DFT results

We ran r²SCAN+U on Al3Fe5Ca8O20 [P1] and found that its bulk modulus B is 144 GPa.
We ran r²SCANh on wolframite-type scandium tantalate and found that its static dielectric constant κ is 21.1.
When tin(II) phosphate (Sn3(PO4)2) [P21/c] is calculated with r²SCAN, the total magnetic moment per atom is 0.00 Bohr magnetons per atom.
We ran r²SCAN on antiperovskite SnY3C and found that its computed band gap is 0.00 eV.
We ran HSEsol on gallium(III) telluride (Ga2Te3) [Cc] and found that its computed E_g (direct) is 1.49 eV, its crystallographic density D_x is 5.66 g/cm³ and its decomposition energy ΔE_d (compound minus competing phases) is -2 meV atom⁻¹. Measurements on Ga2Te3 (α, F-43m) find a density of 5.57 g/cm³ (300 K).
When MoZrN [P4/nmm] is calculated with r²SCAN, the relative spread of the superconducting gap Δ_k across the Fermi surface in r2SCAN is 75 %, the ξ_0 (clean limit, r2SCAN) is 329 nm, the clean-limit London penetration depth (r2SCAN) is 48 nm, the λ_ep⟨(ħω)²⟩ with the r²SCAN functional is 613 meV², the Allen-Dynes logarithmic average frequency ω_ln calculated with the r2SCAN functional is 28.2 meV and the clean-limit depairing current density is 13.4 MA/cm².
We ran Boltzmann equation in r²SCAN, with Na's mass set to 87.6 on NaCu3O2 [Ibam] (temperature: 300, mass of: Na, mass: 87.6) and found that its Tr(κ_ph)/3 at T = 300 K from the phonon Boltzmann equation at the r2SCAN level, with one atomic species assigned a different mass is 3.44 W/mK, its largest eigenvalue of κ_lat (r2SCAN, phonon BTE, T = 300 K, one element's mass altered) is 3.97 W/mK, its lowest directional κ_L at 300 K (r2SCAN, phonon BTE, mass of one element altered) is 2.44 W/mK, its κ_L,max/κ_L,min at 300 K (r²SCAN, BTE, mass of one element modified) is 1.63, its orientationally averaged lattice thermal conductivity κ_l at 300 K with monoisotopic elements and mass substitution on one species (Peierls–Boltzmann equation, r2SCAN) is 3.46 W/mK and its mean relative phonon linewidth at 300 K (BTE, r2SCAN, one element's mass changed) is 2.21 %.
When Ca4MgZn(AsO4)4·4H2O [P-1] is calculated with r²SCAN, the shear modulus G is 44 GPa and the E-modulus is 113 GPa.
When Ni2CaGe2 [I4/mmm] is calculated with r²SCAN, the atomic volume is 16.4 Å³ per atom.
When Sc4GeTe4 [C2/m] is calculated with r²SCAN+rVV10, the formation enthalpy is -1.34 eV atom⁻¹.
We ran r²SCAN on PdSm4O7 [P-1] (remark: 4f moments left out) and found that its total magnetic moment per atom is 0.00 Bohr magnetons per atom.
When strontium hexahydroxocuprate(II) (Sr2Cu(OH)6) [P21/c] is calculated with r²SCAN+U (remark: the magnetic order is undecided), the total magnetic moment per atom is 0.00 Bohr magnetons per atom.
We ran r²SCAN+rVV10 on PdZnF6 [R-3] and found that its crystallographic density D_x is 5.08 g/cm³, its decomposition energy ΔE_d (compound minus competing phases) is -80 meV atom⁻¹ and its cohesive energy per atom is 3.36 eV atom⁻¹. As measured, it has a density of 4.9 g/cm³ (LiSbF6 type, X-ray).
We ran r²SCAN on Hf2Sb3Te [Cm] and found that its atomic volume is 24.9 Å³ per atom.
When Co4YCa [F-43m] is calculated with r²SCAN+DMFT at 600 K with a fixed double counting, paramagnetic, with an assumed rate for phonons (remark: with mostly assumed scattering), the ρ(T = 600 K) calculated within DMFT is 91 μΩ cm.
We ran r²SCAN+rVV10 on Sb2TeBr [R-3m] and found that its atomic volume is 33.2 Å³ per atom.
We ran r²SCAN on tritin tetroxide (Sn3O4) [P42/mbc] and found that its bulk modulus B is 65 GPa.
When the CuHf2Ge2 (31-1) surface [C2/m] is calculated with r²SCAN, the work function φ is 4.31 eV.
When α-Bi2O3 [P21/c] is calculated with an optimally tuned hybrid with spin-orbit coupling, the computed band gap is 3.16 eV. As measured, Bi2O3 (P21/c) has a band gap of 2.8 eV (approximate).
When L12 Pd3Au [Pm-3m] is calculated with r²SCAN, the crystallographic density D_x is 13.76 g/cm³, the decomposition energy ΔE_d (compound minus competing phases) is 0 meV atom⁻¹, the cohesive energy per atom is 3.99 eV atom⁻¹ and the DOS at the Fermi level is 1.03 per eV per atom.
We ran the Boltzmann equation for a metal (r²SCAN, scaled by Ziman's formula, with PBEsol's spin-orbit correction) on MgPd2Sn2 [P-3m1] (spin-orbit: if heavy) and found that its phonon-limited resistivity at 77 K from the Ziman formula (r2SCAN, including any spin-orbit correction) is 2.00 μΩ cm.
When Ga3Ho2Si [Pmm2] is calculated with r²SCAN with the coupling to phonons, the r2SCAN electronic specific heat coefficient γ, including any spin-orbit correction is 6.49 mJ/(mol K²).
We ran r²SCAN on Ba3Ga4O9 [P-1] and found that its r2SCAN high-frequency relative permittivity is 3.23.
We ran r²SCAN+rVV10 on ZnAg2SiTe4 [I-4] and found that its a-axis lattice thermal conductivity at 300 K (r2SCAN, phonon BTE) is 1.04 W/mK, its lattice contribution to the thermal conductivity along b at 300 K (Boltzmann transport, r2SCAN meta-GGA) is 1.04 W/mK, its lattice thermal conductivity along [001] at 300 K obtained by solving the BTE with r2SCAN force constants is 0.96 W/mK, its cutoff MFP giving half of the total lattice thermal conductivity at 300 K by the BTE with the r2SCAN meta-GGA is 33.1 nm, its isotopically pure average lattice thermal conductivity at 300 K (r2SCAN, BTE) is 1.02 W/mK and its τ_4ph⁻¹/τ_tot⁻¹ for heat-carrying modes (r2SCAN-BTE, T = 300 K) is 25.8 %.